GAM run on θ-alumina (C2/m), Nb_Al defect (6-fold site), site fraction 1/12 finished: total spin moment m_s of the cell = 2 μ_B
PBEsol run on ScGeSe (P4/nmm), (100) surface, 11.0 Å film finished: electron work function = 4.38 eV
HSE06 run on triclinic Ga₅Al₂As₂Sb₅ (P1), P_Sb defect (site 1 of 5), site fraction 1/10 finished: calculated max. energy gap near E_F = 0.824 eV, calculated energy separation between the highest filled and lowest empty states = 0.824 eV
HSE06 run on tetragonal NiCo₂Se₄ (I4₁/amd), P_Se defect, site fraction 1/16 (remark: doubtful: it includes the strain energy of another functional's geometry) finished: ΔE_sub = 0.88 eV
HSE06 run on rhombohedral BaLaNO (R3m), (11-20) surface plane, 9.4 Å thick film finished: ionization potential = 2.59 eV
vdW-DF3-opt1 run on triclinic Pd₅Al₂ (P-1), neutral V_Al defect, 28-atom simulation cell finished: mean density of states in a window of roughly ±0.4 eV centred on E_F = 0.439 states/eV per atom
PBEsol run on monoclinic PbGe₂F₆ (C2/m) finished: lowest Γ-point phonon frequency excluding acoustic modes (imaginary reported as negative) = -29.50 cm-1
PBEsol run on monoclinic Mg₂ZnV₂O₈ (C2/m) (remark: doubtful) finished: effective mass of electrons = 4.18 m_0
PET-MAD-S 1.6 (machine-learned potential) run on rhombohedral Ni₂CuSn₄ (R-3m), (10-11) surface plane, 10.7 Å thick film finished: surface energy γ = 0.94 J m-2
r2SCAN run on monoclinic YAg₈Al₄ (C2/m), Li_Ag defect (12-fold site), site fraction 1/16 (remark: doubtful: it includes the strain energy of another functional's geometry) finished: ΔE_sub = -0.22 eV
B3LYP run on RbZn4As3 (P4/mmm), neutral As vacancy (8-fold site), 32-atom cell (remark: doubtful) finished: total spin moment m_s of the cell = 0.498 μ_B, max. atomic spin moment m_s = 0.058 μ_B
HSE06 run on trigonal Sc₃PtAu₂In₃ (P31m) finished: mean density of states in a window of roughly ±0.4 eV centred on E_F = 0.308 states/eV per atom
LDA run on tetragonal Tl₂HgSiSe₄ (I-42m), neutral Hᵢ defect, 32-atom supercell, elemental reference states (remark: doubtful: it includes the strain energy of another functional's geometry) finished: formation energy E_f = 0.68 eV
SevenNet-l3i5 (machine-learned potential) run on rhombohedral Cs₂K₂CdAs₂ (R-3m) finished: elastic constant C44 = 4.31 GPa, highest Gamma-point phonon wavenumber of the calculated cell = 247.7 cm-1, VRH Poisson's ratio = 0.328, v_L (polycrystal) = 2.467 km/s, transverse wave speed c_T in a polycrystalline solid = 1.249 km/s, θ_D^el = 117.0 K
LDA run on stannite Cu2HgGeS4 (I-42m), Te substituting for Ge, 1 in 4 (remark: doubtful: it includes the strain energy of another functional's geometry) finished: ΔE_sub = 2.45 eV
r2SCAN+SOC run on orthorhombic La₂Au₄GaSi₃ (C222), Al_Si defect (4-fold site), site fraction 1/9 finished: mean density of states in a window of roughly ±0.4 eV centred on E_F = 0.325 states/eV per atom